* Ga2VO4 (P4122), temperature: 300, mass of: V, mass: 146.0: Boltzmann equation in r2SCAN+U, with V's mass set to 146 (remark: without scattering by spins) orientation-averaged phonon thermal conductivity at 300 K from the Boltzmann transport equation using r²SCAN+U and a modified mass for one element 26.97 W/(m K), largest principal value of the r2SCAN+U BTE lattice thermal conductivity tensor at 300 K after mass substitution on one element 27.22 W/(m K), lattice thermal conductivity along the least conductive direction at 300 K (BTE, r2SCAN+U, atomic mass of one element modified) 26.85 W/(m K), lattice thermal conductivity anisotropy ratio κ_max/κ_min at 300 K (BTE, r2SCAN+U, one element's mass changed) 1.01, r2SCAN+U BTE mean phonon thermal conductivity κph at 300 K with no isotope disorder and the mass of one element substituted 27.10 W/(m K), r²SCAN+U phonon BTE thermal conductivity in the a direction at 300 K with a modified mass for one atomic species 26.85 W/(m K)
* Cu2O3Ra (#65), temperature: 300, mass of: Ra, mass: 40.1: Boltzmann equation in r2SCAN+U, with Ra's mass set to 40.1 (remark: without scattering by spins) orientation-averaged phonon thermal conductivity at 300 K from the Boltzmann transport equation using r²SCAN+U and a modified mass for one element 8.48 W/(m K), largest principal value of the r2SCAN+U BTE lattice thermal conductivity tensor at 300 K after mass substitution on one element 11.91 W/(m K), lattice thermal conductivity along the least conductive direction at 300 K (BTE, r2SCAN+U, atomic mass of one element modified) 3.87 W/(m K), lattice thermal conductivity anisotropy ratio κ_max/κ_min at 300 K (BTE, r2SCAN+U, one element's mass changed) 3.08, r2SCAN+U BTE mean phonon thermal conductivity κph at 300 K with no isotope disorder and the mass of one element substituted 8.52 W/(m K), r²SCAN+U phonon BTE thermal conductivity in the a direction at 300 K with a modified mass for one atomic species 11.91 W/(m K)
* spinel CoMn2O4, temperature: 300, mass of: Co, mass: 24.3: Boltzmann equation in r2SCAN+U, with Co's mass set to 24.3 (remark: without scattering by spins) orientation-averaged phonon thermal conductivity at 300 K from the Boltzmann transport equation using r²SCAN+U and a modified mass for one element 20.31 W/(m K), largest principal value of the r2SCAN+U BTE lattice thermal conductivity tensor at 300 K after mass substitution on one element 23.28 W/(m K), lattice thermal conductivity along the least conductive direction at 300 K (BTE, r2SCAN+U, atomic mass of one element modified) 14.37 W/(m K), lattice thermal conductivity anisotropy ratio κ_max/κ_min at 300 K (BTE, r2SCAN+U, one element's mass changed) 1.62, r2SCAN+U BTE mean phonon thermal conductivity κph at 300 K with no isotope disorder and the mass of one element substituted 20.32 W/(m K), r²SCAN+U phonon BTE thermal conductivity in the a direction at 300 K with a modified mass for one atomic species 23.28 W/(m K)
* NiWO4 (P2/c), temperature: 300, mass of: W, mass: 58.7: Boltzmann equation in r2SCAN+U, with W's mass set to 58.7 (remark: without scattering by spins) orientation-averaged phonon thermal conductivity at 300 K from the Boltzmann transport equation using r²SCAN+U and a modified mass for one element 10.85 W/(m K), largest principal value of the r2SCAN+U BTE lattice thermal conductivity tensor at 300 K after mass substitution on one element 14.34 W/(m K), lattice thermal conductivity along the least conductive direction at 300 K (BTE, r2SCAN+U, atomic mass of one element modified) 8.43 W/(m K), lattice thermal conductivity anisotropy ratio κ_max/κ_min at 300 K (BTE, r2SCAN+U, one element's mass changed) 1.70, r2SCAN+U BTE mean phonon thermal conductivity κph at 300 K with no isotope disorder and the mass of one element substituted 10.96 W/(m K), r²SCAN+U phonon BTE thermal conductivity in the a direction at 300 K with a modified mass for one atomic species 9.80 W/(m K)
* MgMo2O4 (Fd-3m), temperature: 300, mass of: Mg, mass: 200.0: Boltzmann equation in r2SCAN+U, with Mg's mass set to 200 (remark: without scattering by spins) orientation-averaged phonon thermal conductivity at 300 K from the Boltzmann transport equation using r²SCAN+U and a modified mass for one element 19.87 W/(m K), largest principal value of the r2SCAN+U BTE lattice thermal conductivity tensor at 300 K after mass substitution on one element 19.87 W/(m K), lattice thermal conductivity along the least conductive direction at 300 K (BTE, r2SCAN+U, atomic mass of one element modified) 19.87 W/(m K), lattice thermal conductivity anisotropy ratio κ_max/κ_min at 300 K (BTE, r2SCAN+U, one element's mass changed) 1.00, r2SCAN+U BTE mean phonon thermal conductivity κph at 300 K with no isotope disorder and the mass of one element substituted 21.65 W/(m K), r²SCAN+U phonon BTE thermal conductivity in the a direction at 300 K with a modified mass for one atomic species 19.87 W/(m K)
* AgFeO7V2 (#2), temperature: 300, mass of: Ag, mass: 23.0: Boltzmann equation in r2SCAN+U, with Ag's mass set to 23 (remark: without scattering by spins) orientation-averaged phonon thermal conductivity at 300 K from the Boltzmann transport equation using r²SCAN+U and a modified mass for one element 2.17 W/(m K), largest principal value of the r2SCAN+U BTE lattice thermal conductivity tensor at 300 K after mass substitution on one element 2.33 W/(m K), lattice thermal conductivity along the least conductive direction at 300 K (BTE, r2SCAN+U, atomic mass of one element modified) 2.01 W/(m K), lattice thermal conductivity anisotropy ratio κ_max/κ_min at 300 K (BTE, r2SCAN+U, one element's mass changed) 1.16, r2SCAN+U BTE mean phonon thermal conductivity κph at 300 K with no isotope disorder and the mass of one element substituted 2.18 W/(m K), r²SCAN+U phonon BTE thermal conductivity in the a direction at 300 K with a modified mass for one atomic species 2.20 W/(m K)
* Al3CrO6 (#146), temperature: 300, mass of: Cr, mass: 27.0: Boltzmann equation in r2SCAN+U, with Cr's mass set to 27 (remark: without scattering by spins) orientation-averaged phonon thermal conductivity at 300 K from the Boltzmann transport equation using r²SCAN+U and a modified mass for one element 31.76 W/(m K), largest principal value of the r2SCAN+U BTE lattice thermal conductivity tensor at 300 K after mass substitution on one element 32.58 W/(m K), lattice thermal conductivity along the least conductive direction at 300 K (BTE, r2SCAN+U, atomic mass of one element modified) 31.35 W/(m K), lattice thermal conductivity anisotropy ratio κ_max/κ_min at 300 K (BTE, r2SCAN+U, one element's mass changed) 1.04, r2SCAN+U BTE mean phonon thermal conductivity κph at 300 K with no isotope disorder and the mass of one element substituted 31.83 W/(m K), r²SCAN+U phonon BTE thermal conductivity in the a direction at 300 K with a modified mass for one atomic species 31.35 W/(m K)
* WMo2O6 (P42/mnm), temperature: 300, mass of: Mo, mass: 183.8: Boltzmann equation in r2SCAN+U, with Mo's mass set to 183.8 (remark: without scattering by spins) orientation-averaged phonon thermal conductivity at 300 K from the Boltzmann transport equation using r²SCAN+U and a modified mass for one element 27.12 W/(m K), largest principal value of the r2SCAN+U BTE lattice thermal conductivity tensor at 300 K after mass substitution on one element 28.10 W/(m K), lattice thermal conductivity along the least conductive direction at 300 K (BTE, r2SCAN+U, atomic mass of one element modified) 25.16 W/(m K), lattice thermal conductivity anisotropy ratio κ_max/κ_min at 300 K (BTE, r2SCAN+U, one element's mass changed) 1.12, r2SCAN+U BTE mean phonon thermal conductivity κph at 300 K with no isotope disorder and the mass of one element substituted 28.92 W/(m K), r²SCAN+U phonon BTE thermal conductivity in the a direction at 300 K with a modified mass for one atomic species 28.10 W/(m K)
* K2NiO2 (#139), temperature: 300, grain: 20, mass of: O, mass: 39.0: Boltzmann equation in r2SCAN+U, with O's mass set to 39 (remark: without scattering by spins) orientation-averaged phonon thermal conductivity at 300 K from the Boltzmann transport equation using r²SCAN+U and a modified mass for one element 3.05 W/(m K), largest principal value of the r2SCAN+U BTE lattice thermal conductivity tensor at 300 K after mass substitution on one element 3.43 W/(m K), lattice thermal conductivity along the least conductive direction at 300 K (BTE, r2SCAN+U, atomic mass of one element modified) 2.86 W/(m K), lattice thermal conductivity anisotropy ratio κ_max/κ_min at 300 K (BTE, r2SCAN+U, one element's mass changed) 1.20, r2SCAN+U BTE mean phonon thermal conductivity κph at 300 K with no isotope disorder and the mass of one element substituted 3.07 W/(m K), r²SCAN+U phonon BTE thermal conductivity in the a direction at 300 K with a modified mass for one atomic species 2.86 W/(m K)
* CuLu3O6 (#2), temperature: 300, mass of: Lu, mass: 69.7: Boltzmann equation in r2SCAN+U, with Lu's mass set to 69.7 orientation-averaged phonon thermal conductivity at 300 K from the Boltzmann transport equation using r²SCAN+U and a modified mass for one element 8.68 W/(m K), largest principal value of the r2SCAN+U BTE lattice thermal conductivity tensor at 300 K after mass substitution on one element 9.91 W/(m K), lattice thermal conductivity along the least conductive direction at 300 K (BTE, r2SCAN+U, atomic mass of one element modified) 7.06 W/(m K), lattice thermal conductivity anisotropy ratio κ_max/κ_min at 300 K (BTE, r2SCAN+U, one element's mass changed) 1.40, r2SCAN+U BTE mean phonon thermal conductivity κph at 300 K with no isotope disorder and the mass of one element substituted 8.69 W/(m K), mean relative phonon linewidth at 300 K (BTE, r2SCAN+U, one element's mass changed) 2.90 %
* Gd2MoO6 (C2/c), temperature: 300, grain: 20, mass of: Gd, mass: 88.9: Boltzmann equation in r2SCAN+U, with Gd's mass set to 88.9 (remark: without scattering by spins) orientation-averaged phonon thermal conductivity at 300 K from the Boltzmann transport equation using r²SCAN+U and a modified mass for one element 2.91 W/(m K), largest principal value of the r2SCAN+U BTE lattice thermal conductivity tensor at 300 K after mass substitution on one element 3.53 W/(m K), lattice thermal conductivity along the least conductive direction at 300 K (BTE, r2SCAN+U, atomic mass of one element modified) 2.50 W/(m K), lattice thermal conductivity anisotropy ratio κ_max/κ_min at 300 K (BTE, r2SCAN+U, one element's mass changed) 1.41, r2SCAN+U BTE mean phonon thermal conductivity κph at 300 K with no isotope disorder and the mass of one element substituted 2.92 W/(m K), r²SCAN+U phonon BTE thermal conductivity in the a direction at 300 K with a modified mass for one atomic species 2.70 W/(m K)
* AuCrO4 (#2), temperature: 300, mass of: Au, mass: 63.5: Boltzmann equation in r2SCAN+U, with Au's mass set to 63.5 (remark: without scattering by spins) orientation-averaged phonon thermal conductivity at 300 K from the Boltzmann transport equation using r²SCAN+U and a modified mass for one element 11.93 W/(m K), largest principal value of the r2SCAN+U BTE lattice thermal conductivity tensor at 300 K after mass substitution on one element 14.88 W/(m K), lattice thermal conductivity along the least conductive direction at 300 K (BTE, r2SCAN+U, atomic mass of one element modified) 7.05 W/(m K), lattice thermal conductivity anisotropy ratio κ_max/κ_min at 300 K (BTE, r2SCAN+U, one element's mass changed) 2.11, r2SCAN+U BTE mean phonon thermal conductivity κph at 300 K with no isotope disorder and the mass of one element substituted 11.95 W/(m K), r²SCAN+U phonon BTE thermal conductivity in the a direction at 300 K with a modified mass for one atomic species 10.65 W/(m K)
* Cu5Na2O14Si4 (#2), temperature: 300, grain: 50, mass of: Na, mass: 133.0: Boltzmann equation in r2SCAN+U, with Na's mass set to 133 (remark: without scattering by spins) orientation-averaged phonon thermal conductivity at 300 K from the Boltzmann transport equation using r²SCAN+U and a modified mass for one element 3.47 W/(m K), largest principal value of the r2SCAN+U BTE lattice thermal conductivity tensor at 300 K after mass substitution on one element 4.86 W/(m K), lattice thermal conductivity along the least conductive direction at 300 K (BTE, r2SCAN+U, atomic mass of one element modified) 1.43 W/(m K), lattice thermal conductivity anisotropy ratio κ_max/κ_min at 300 K (BTE, r2SCAN+U, one element's mass changed) 3.40, r2SCAN+U BTE mean phonon thermal conductivity κph at 300 K with no isotope disorder and the mass of one element substituted 3.48 W/(m K), r²SCAN+U phonon BTE thermal conductivity in the a direction at 300 K with a modified mass for one atomic species 2.98 W/(m K)
* LaMoO3 (#62), temperature: 300, grain: 20, mass of: La, mass: 88.9: Boltzmann equation in r2SCAN+U+rVV10, with La's mass set to 88.9 (remark: without scattering by spins) orientation-averaged phonon thermal conductivity at 300 K from the Boltzmann transport equation using r²SCAN+U and a modified mass for one element 5.80 W/(m K), largest principal value of the r2SCAN+U BTE lattice thermal conductivity tensor at 300 K after mass substitution on one element 5.96 W/(m K), lattice thermal conductivity along the least conductive direction at 300 K (BTE, r2SCAN+U, atomic mass of one element modified) 5.51 W/(m K), lattice thermal conductivity anisotropy ratio κ_max/κ_min at 300 K (BTE, r2SCAN+U, one element's mass changed) 1.08, r2SCAN+U BTE mean phonon thermal conductivity κph at 300 K with no isotope disorder and the mass of one element substituted 5.85 W/(m K), r²SCAN+U phonon BTE thermal conductivity in the a direction at 300 K with a modified mass for one atomic species 5.92 W/(m K)
* Cd2Mn3O8 (#12), temperature: 300, mass of: Cd, mass: 300.0: Boltzmann equation in r2SCAN+U, with Cd's mass set to 300 (remark: without scattering by spins) orientation-averaged phonon thermal conductivity at 300 K from the Boltzmann transport equation using r²SCAN+U and a modified mass for one element 8.33 W/(m K), largest principal value of the r2SCAN+U BTE lattice thermal conductivity tensor at 300 K after mass substitution on one element 9.97 W/(m K), lattice thermal conductivity along the least conductive direction at 300 K (BTE, r2SCAN+U, atomic mass of one element modified) 7.11 W/(m K), lattice thermal conductivity anisotropy ratio κ_max/κ_min at 300 K (BTE, r2SCAN+U, one element's mass changed) 1.40, r2SCAN+U BTE mean phonon thermal conductivity κph at 300 K with no isotope disorder and the mass of one element substituted 8.48 W/(m K), r²SCAN+U phonon BTE thermal conductivity in the a direction at 300 K with a modified mass for one atomic species 7.56 W/(m K)
* LaCrPO6 (Cc), temperature: 300, mass of: P, mass: 121.8: Boltzmann equation in r2SCAN+U, with P's mass set to 121.8 (remark: without scattering by spins) orientation-averaged phonon thermal conductivity at 300 K from the Boltzmann transport equation using r²SCAN+U and a modified mass for one element 3.68 W/(m K), largest principal value of the r2SCAN+U BTE lattice thermal conductivity tensor at 300 K after mass substitution on one element 4.22 W/(m K), lattice thermal conductivity along the least conductive direction at 300 K (BTE, r2SCAN+U, atomic mass of one element modified) 2.92 W/(m K), lattice thermal conductivity anisotropy ratio κ_max/κ_min at 300 K (BTE, r2SCAN+U, one element's mass changed) 1.44, r2SCAN+U BTE mean phonon thermal conductivity κph at 300 K with no isotope disorder and the mass of one element substituted 3.68 W/(m K), r²SCAN+U phonon BTE thermal conductivity in the a direction at 300 K with a modified mass for one atomic species 4.22 W/(m K)
* FeGe2MgO6 (#15), temperature: 300, mass of: Mg, mass: 65.4: Boltzmann equation in r2SCAN+U, with Mg's mass set to 65.4 (remark: without scattering by spins) orientation-averaged phonon thermal conductivity at 300 K from the Boltzmann transport equation using r²SCAN+U and a modified mass for one element 9.22 W/(m K), largest principal value of the r2SCAN+U BTE lattice thermal conductivity tensor at 300 K after mass substitution on one element 12.07 W/(m K), lattice thermal conductivity along the least conductive direction at 300 K (BTE, r2SCAN+U, atomic mass of one element modified) 7.75 W/(m K), lattice thermal conductivity anisotropy ratio κ_max/κ_min at 300 K (BTE, r2SCAN+U, one element's mass changed) 1.56, r2SCAN+U BTE mean phonon thermal conductivity κph at 300 K with no isotope disorder and the mass of one element substituted 9.36 W/(m K), r²SCAN+U phonon BTE thermal conductivity in the a direction at 300 K with a modified mass for one atomic species 8.04 W/(m K)
* Mg2O3V (#139), temperature: 300, mass of: V, mass: 24.3: Boltzmann equation in r2SCAN+U, with V's mass set to 24.3 (remark: without scattering by spins) orientation-averaged phonon thermal conductivity at 300 K from the Boltzmann transport equation using r²SCAN+U and a modified mass for one element 37.19 W/(m K), largest principal value of the r2SCAN+U BTE lattice thermal conductivity tensor at 300 K after mass substitution on one element 41.94 W/(m K), lattice thermal conductivity along the least conductive direction at 300 K (BTE, r2SCAN+U, atomic mass of one element modified) 27.68 W/(m K), lattice thermal conductivity anisotropy ratio κ_max/κ_min at 300 K (BTE, r2SCAN+U, one element's mass changed) 1.52, r2SCAN+U BTE mean phonon thermal conductivity κph at 300 K with no isotope disorder and the mass of one element substituted 39.72 W/(m K), r²SCAN+U phonon BTE thermal conductivity in the a direction at 300 K with a modified mass for one atomic species 41.94 W/(m K)
* Fe2O4Zn (#74), temperature: 300, grain: 50, mass of: Zn, mass: 24.0: Boltzmann equation in r2SCAN+U, with Zn's mass set to 24 (remark: without scattering by spins) orientation-averaged phonon thermal conductivity at 300 K from the Boltzmann transport equation using r²SCAN+U and a modified mass for one element 16.81 W/(m K), largest principal value of the r2SCAN+U BTE lattice thermal conductivity tensor at 300 K after mass substitution on one element 18.08 W/(m K), lattice thermal conductivity along the least conductive direction at 300 K (BTE, r2SCAN+U, atomic mass of one element modified) 15.86 W/(m K), lattice thermal conductivity anisotropy ratio κ_max/κ_min at 300 K (BTE, r2SCAN+U, one element's mass changed) 1.14, r2SCAN+U BTE mean phonon thermal conductivity κph at 300 K with no isotope disorder and the mass of one element substituted 16.88 W/(m K), r²SCAN+U phonon BTE thermal conductivity in the a direction at 300 K with a modified mass for one atomic species 18.08 W/(m K)
* As2Cu5O10 (#2), temperature: 300, grain: 20, mass of: As, mass: 50.9: Boltzmann equation in r2SCAN+U, with As's mass set to 50.9 (remark: without scattering by spins) orientation-averaged phonon thermal conductivity at 300 K from the Boltzmann transport equation using r²SCAN+U and a modified mass for one element 2.82 W/(m K), largest principal value of the r2SCAN+U BTE lattice thermal conductivity tensor at 300 K after mass substitution on one element 4.09 W/(m K), lattice thermal conductivity along the least conductive direction at 300 K (BTE, r2SCAN+U, atomic mass of one element modified) 1.58 W/(m K), lattice thermal conductivity anisotropy ratio κ_max/κ_min at 300 K (BTE, r2SCAN+U, one element's mass changed) 2.60, r2SCAN+U BTE mean phonon thermal conductivity κph at 300 K with no isotope disorder and the mass of one element substituted 2.83 W/(m K), r²SCAN+U phonon BTE thermal conductivity in the a direction at 300 K with a modified mass for one atomic species 3.51 W/(m K)
* CoO6Pt3 (#65), temperature: 300, mass of: Co, mass: 118.0: Boltzmann equation in r2SCAN+U, with Co's mass set to 118 (remark: without scattering by spins) orientation-averaged phonon thermal conductivity at 300 K from the Boltzmann transport equation using r²SCAN+U and a modified mass for one element 25.54 W/(m K), largest principal value of the r2SCAN+U BTE lattice thermal conductivity tensor at 300 K after mass substitution on one element 34.25 W/(m K), lattice thermal conductivity along the least conductive direction at 300 K (BTE, r2SCAN+U, atomic mass of one element modified) 20.00 W/(m K), lattice thermal conductivity anisotropy ratio κ_max/κ_min at 300 K (BTE, r2SCAN+U, one element's mass changed) 1.71, r2SCAN+U BTE mean phonon thermal conductivity κph at 300 K with no isotope disorder and the mass of one element substituted 25.76 W/(m K), r²SCAN+U phonon BTE thermal conductivity in the a direction at 300 K with a modified mass for one atomic species 22.36 W/(m K)
* Mg5O6V (#12), temperature: 300, mass of: V, mass: 24.3: Boltzmann equation in r2SCAN+U, with V's mass set to 24.3 (remark: without scattering by spins) orientation-averaged phonon thermal conductivity at 300 K from the Boltzmann transport equation using r²SCAN+U and a modified mass for one element 35.90 W/(m K), largest principal value of the r2SCAN+U BTE lattice thermal conductivity tensor at 300 K after mass substitution on one element 38.86 W/(m K), lattice thermal conductivity along the least conductive direction at 300 K (BTE, r2SCAN+U, atomic mass of one element modified) 33.33 W/(m K), lattice thermal conductivity anisotropy ratio κ_max/κ_min at 300 K (BTE, r2SCAN+U, one element's mass changed) 1.17, r2SCAN+U BTE mean phonon thermal conductivity κph at 300 K with no isotope disorder and the mass of one element substituted 38.85 W/(m K), r²SCAN+U phonon BTE thermal conductivity in the a direction at 300 K with a modified mass for one atomic species 37.55 W/(m K)
* Mg4O5V (#12), temperature: 300, mass of: V, mass: 24.3: Boltzmann equation in r2SCAN+U, with V's mass set to 24.3 (remark: without scattering by spins) orientation-averaged phonon thermal conductivity at 300 K from the Boltzmann transport equation using r²SCAN+U and a modified mass for one element 34.46 W/(m K), largest principal value of the r2SCAN+U BTE lattice thermal conductivity tensor at 300 K after mass substitution on one element 39.76 W/(m K), lattice thermal conductivity along the least conductive direction at 300 K (BTE, r2SCAN+U, atomic mass of one element modified) 28.50 W/(m K), lattice thermal conductivity anisotropy ratio κ_max/κ_min at 300 K (BTE, r2SCAN+U, one element's mass changed) 1.39, r2SCAN+U BTE mean phonon thermal conductivity κph at 300 K with no isotope disorder and the mass of one element substituted 37.57 W/(m K), r²SCAN+U phonon BTE thermal conductivity in the a direction at 300 K with a modified mass for one atomic species 34.24 W/(m K)
* BBaCuO5Tb (#100), temperature: 300, mass of: Ba, mass: 40.0: Boltzmann equation in r2SCAN+U, with Ba's mass set to 40 (remark: without scattering by spins) orientation-averaged phonon thermal conductivity at 300 K from the Boltzmann transport equation using r²SCAN+U and a modified mass for one element 3.54 W/(m K), largest principal value of the r2SCAN+U BTE lattice thermal conductivity tensor at 300 K after mass substitution on one element 4.40 W/(m K), lattice thermal conductivity along the least conductive direction at 300 K (BTE, r2SCAN+U, atomic mass of one element modified) 1.81 W/(m K), lattice thermal conductivity anisotropy ratio κ_max/κ_min at 300 K (BTE, r2SCAN+U, one element's mass changed) 2.43, r2SCAN+U BTE mean phonon thermal conductivity κph at 300 K with no isotope disorder and the mass of one element substituted 3.57 W/(m K), r²SCAN+U phonon BTE thermal conductivity in the a direction at 300 K with a modified mass for one atomic species 4.40 W/(m K)